MS-B86bl gives Sr2MgZn (R3m) a V/N of 40.1 Å^3/atom.

HSE06 gives Ca2ScWS3O3 (P1, no. 1) (remark: doubtful: a missing or small moment may come from starting with too little spin, or none) a mean density of states in a window of roughly ±0.2 eV centred on E_F of 0.234 states/eV per atom.

rVV10 gives ordered TeOI3.5Br0.5 (P1, no. 1) a formation energy of -0.56 eV per atom.

r2SCAN+SOC gives Pt3MoSe2Te6 (P3m1, no. 156) a mean density of states in a window of roughly ±0.4 eV centred on E_F of 0.459 states/eV per atom.

PBEsol predicts that rock-salt MgSe (Fm-3m) (at 4.5 GPa) has a κ_l,avg (300 K) of 17.81 W/mK and an average κ_L at 300 K (isotopically pure) of 18.68 W/mK.

PBEsol gives La3Tl3S3TeSe2 (Cm, no. 8) (+5.4% shear, axes [100] and [010]) an ε_s of 21.6.

r2SCAN predicts that Mg4VPAs6 (Cm, no. 8) has a unit-cell edge length a of 7.164 Å, a b-axis length of 12.29 Å, a lattice parameter c of 6.735 Å, a calculated density of 3.520 g cm⁻³, an average distance from each atom to its closest neighbor of 2.401 Å and a conventional unit cell angle β of 90.76 degrees.

PET-MAD-S 1.6 (machine-learned potential) gives SrLaAg2Sb2 (P-3m1) a bulk modulus B_0 of 48 GPa.

PBEsol+D3 predicts that LaF2Cl (R-3m, no. 166) has a V/N of 17.9 Å^3/atom.

BEEF-vdW predicts that WFeCoSi (F-43m, no. 216) has a Debye temperature from elastic constants of 382.6 K.

rMS-RPBEl gives Zr4AuAg (P4/mmm, no. 123) a mean density of states in a window of roughly ±0.2 eV centred on E_F of 0.503 states/eV per atom.

PBEsol gives MoP2 (Cmc21, no. 36) ([100] axis strained uniaxially by -1%) a wavenumber of the lowest-lying optical phonon at the Brillouin zone centre (negative if imaginary) of 216.8 cm⁻¹.

rVV10+SOC gives Cd2Fe3Si (R-3m, no. 166) a magnetic moment of 0.99 μ_B/atom.

In experiments on ThOF2 (phase not stated), the formation enthalpy is -1665.2 kJ/mol, or -4.3147 eV/atom (298 K). PBEsol gives ThOF2 (Pmmn, no. 59) a formation energy of -3.94 eV per atom.

MACE-MPA-0 (machine-learned potential) gives ZnGaAlS2O2 (C2, no. 5) (biaxially strained by +2% in the (001) plane) a strain energy of 5.856 meV/atom and a mean in-plane normal stress in the tension-positive convention of 2.642 GPa.

HISS gives In3GaN4 (P-43m) a calculated min. direct gap of 1.780 eV.

HSE06 gives CdNbPt2 (P4/mmm) an elastic stiffness constant C33 of 280.6 GPa, an elastic stiffness constant C44 of 91.04 GPa, a Poisson's ratio (Voigt–Reuss–Hill average) of 0.301, a polycrystalline longitudinal elastic wave velocity v_l of 4.469 km s⁻¹, a S-wave velocity of the polycrystalline material of 2.385 km s⁻¹ and a Debye temperature from elastic constants of 311.2 K.

HSE06+BSE predicts that K2HOCl (P21/m, no. 11) (+2% uniaxial deformation along [001], cell otherwise fixed) has a lowest direct exciton binding energy of 1.333 eV, an E_opt (first bright exciton) of 4.104 eV and a RI at 589 nm (incl. excitons) of 1.679.

HSE06+D3 gives O1-NiO2 (P-3m1, no. 164) ([1-100] axis strained uniaxially by +1.6%) (remark: without LO-TO splitting) a maximum zone-center phonon frequency (no LO-TO splitting) of 703 cm⁻¹.

SevenNet-l3i5 (machine-learned potential) predicts that Y2B2O4SeS (Cm, no. 8) has a S-wave velocity of the polycrystalline material of 2.445 km s⁻¹ and a Debye temperature from elastic constants of 303.7 K.

PBEsol predicts that AuO (P42/mmc, no. 131) has a formation energy of 0.06 eV per atom.

N12 predicts that La3FeGe (P4mm, no. 99) has a wavenumber of the lowest-lying optical phonon at the Brillouin zone centre (negative if imaginary) of 31.18 cm⁻¹.

LDA gives ordered In0.2Al0.8P (I-4m2, no. 119) (remark: doubtful) an electron effective mass of 0.37 m_0.

r2SCAN predicts that Zr2AlSiGe (Imm2, no. 44) has a wavenumber of the lowest-lying optical phonon at the Brillouin zone centre (negative if imaginary) of 110.4 cm⁻¹.

PBEsol predicts that GaB4As2P2Sb (P1, no. 1) has a bulk modulus B_0 of 124 GPa.

LDA gives CaAg2Ge2 (I4/mmm) (+2% uniaxial strain along [110], other dimensions held) a calculated energy gap of 0.00 eV.

vdW-DF gives VWPt6 (P-6m2) a V/N of 15.9 Å^3/atom.

SevenNet-l3i5 (machine-learned potential) gives ordered Sn0.25Si0.75 (R3m, no. 160) (biaxially strained by +1.6% in the (0001) plane) a strain energy of 4.609 meV/atom and a mean in-plane normal stress in the tension-positive convention of 1.901 GPa.

rVV10 gives DySBr (Pmmn, no. 59) a maximum local spin moment of 4.841 μB.

HSE06 predicts that Li2RaGeSe4 (I-42m) (-0.8% biaxial strain in the (001) plane) has a calculated min. direct gap of 2.415 eV, a strain energy of 0.672 meV/atom and a mean in-plane normal stress in the tension-positive convention of -0.504 GPa.

MACE-MPA-0 (machine-learned potential) predicts that Sc6CuAuIn4 (I4/mmm, no. 139) (biaxially strained by +3% in the (001) plane) (remark: without LO-TO splitting) has a maximum zone-center phonon frequency (no LO-TO splitting) of 192 cm⁻¹.

PBEsol gives WRu3Ge4 (R3, no. 146) a formation energy of -0.19 eV per atom.